Task: estimate the HISS result for layered perovskite distrontium ruthenate in I4/mmm, tetragonal.
Answer: electronic density of states near the Fermi level (within about 0.4 eV) 0.318 states/eV per atom

Q: What does HSE give for tetragonal Fe1 Ta6 V1 in I4/mmm, tetragonal?
A: The electronic density of states near the Fermi level (within about 0.4 eV) is 0.778 states/eV per atom.